Calculated properties

rutile TiO₂/GeO₂ (001) superlattice, 3 and 3 cation planes in turn, stress-free, space group Amm2
functional: r²SCAN+rVV10
remark: not checked against measurements
O-projected weight of the valence band edge: 0.99
Ti contribution to the conduction band minimum: 0.86
Ge contribution to the conduction band minimum: 0.07
O contribution to the conduction band minimum: 0.06

baddeleyite-type HfO₂, interstitial B atom (Bᵢ), total spin moment of 1 μB in the -2 charge state and 0 μB in the -3 charge state, with a metastable structure in the -2 charge state
functional: DD-r²SCAN
remark: one charge is never the lowest (negative U)
total mass-weighted distortion ΔQ (-2/-3): 2.77 amu^½ Å
maximum atomic displacement between charge states -2 and -3: 0.22 Å

4H-CSi in P6₃mc, #186, pair made of Mg replacing Si and a C-site vacancy (Mg_{Si}–V_{C}), 4H polytype, charge -1, spin 1/2, on the hexagonal site of C and the quasi-cubic site of Si, about Cs symmetry, nucleus: Si with 4 C at 1.88 to 1.89 Å, 3.01 Å from the atom with the most spin
functional: DD-PBE0 on HSE06 geometries
remark: the isotropic part lacks core polarization
isotropic part of the ²⁹Si hyperfine tensor: -28.3 MHz
axial component b of the ²⁹Si hyperfine tensor (A∥ = a + 2b): -2.58 MHz

interstitial O in amorphous In-Ga oxide (In:Ga = 2:1), at a site where it rests at charge 0 as a peroxide ion, with O bonded to Ga at 1.98 Å, In at 2.26 Å, and O bonded to In at 2.22 Å, In at 2.24 Å
functional: HSE06 hybrid DFT
remark: a learned potential made the glass; not checked against measurements, and a related check on crystals missed; the RPA puts such levels lower in energy; one site in one model
(-2/0) transition level below the conduction band: 0.74 eV

V_O with added N near the a-Al₂O₃/a-InGa₃Zn₂O₈ interface, depth in a-InGa₃Zn₂O₈ = 0.3 Å, relative to interface 1
functional: r2SCAN meta-GGA
remark: one site in one model; shallow levels aren't counted; a nearby site is lower; a lower state of another sort isn't counted; includes a wider rearrangement of the stack
stable defect charge at E_F − E_V = 0, with E_V that of a-InGa₃Zn₂O₈: 4 e
equilibrium defect charge in the n-type limit, E_F = E_C of amorphous InGa₃Zn₂O₈: -1 e

substitutional Mg at the Si site 3.0 Å below the Co/Si-terminated CoSi(100) surface
functional: BEEF-vdW on rescaled rev-vdW-DF2 geometries
remark: the same calculation in rev-vdW-DF2 missed its lab check on pure metals; the clean slab may be magnetic
formation energy of substitutional Mg on the Si site (referenced to the elemental solids): 1.39 eV

zincblende Si₀.₅Ge₀.₅ in F4̄3m, #216, Zn replacing Si (Zn_{Si}), ordered phase of the alloy, minimum-energy defect configuration at each q
functional: HSE06 hybrid DFT
remark: not checked against measurements
hydrostatic strain-induced shift in formation energy for charge state q = -2 at ΔV/V = -1.5%, with E_F at the valence band maximum: 30 meV
hydrostatic strain-induced shift in formation energy for charge state q = -2 at ΔV/V = +1.5%, with E_F at the valence band maximum: -33 meV
strain-induced change in formation energy of the defect in charge state -2 with the Fermi level at the valence band maximum, most favourable orientation, (001) biaxial strain of -2%: -156 meV
strain-induced change in formation energy of the defect in charge state -2 with the Fermi level at the valence band maximum, most favourable orientation, (001) biaxial strain of +2%: -413 meV
formation energy at -1% strain under [110] uniaxial stress relative to the unstrained crystal, charge state -2, energetically most favourable orientation, Fermi level at the valence band maximum: -131 meV
formation energy at +1% strain under [110] uniaxial stress relative to the unstrained crystal, charge state -2, energetically most favourable orientation, Fermi level at the valence band maximum: -97 meV

the reaction SiIN(C(CH3)(NCH3))(CH3)* → SiN(C(CH3)(NCH3))(CH3)* + I* on Sc/Si-terminated ScSi(010) (axes c < a < b)
functional: rev-vdW-DF2
remark: not checked against measurements; the program warned about an electronic state
reaction energy E_rxn, non-interacting separate adsorbates: -1.26 eV

gaseous Sc(SH)3⁺, doublet, cation of: tris(sulfanyl)scandium
functional: ωB97X-D3(BJ)
minimum Sc–S distance between central atom and ligand: 2.297 Å
center-to-ligand d_max(Sc–S): 2.425 Å
minimum S-Sc-S angle: 72 degrees
largest S–Sc–S bond angle: 111 degrees

one Pb atom on freestanding single-layer h-BN with an isolated B monovacancy
functional: HSE06+rVV10 on r²SCAN+rVV10 geometries
remark: not checked against measurements; leaving the opening costs more
barrier to cross the sheet from its landing position: 4.47 eV

(110) surface of NiF₂, reaction Ni(hfac)* + F* → Ni vacancy + NiF(hfac)(g) at a top Ni atom (originally bonded to 5 F), surface unit cell of 1.20 nm²
functional: ωB97M-V//r²SCAN+rVV10
remark: not checked against measurements
desorption energy of the etching product: 5.76 eV

amorphous InGaZnO₄ quenched at 3 K/ps, metal with the most spin at interstitial H (charge 0; with a neutral H atom or a hole on O)
functional: HSE06 on r²SCAN geometries
remark: a learned potential made the glass; the isotropic part lacks core polarization; such forms are almost never the stable ones; some sites ionize in HSE06
isotropic ⁶⁷Zn hyperfine coupling (mean over 12 sites where that is Zn): -46.0 MHz
isotropic ⁶⁷Zn hyperfine coupling (lowest of 12 sites where that is Zn): -73.0 MHz
isotropic ⁶⁷Zn hyperfine coupling (highest of 12 sites where that is Zn): -9.0 MHz
scatter (1σ) of the isotropic ⁶⁷Zn hyperfine coupling (over 12 sites where that is Zn): 18 MHz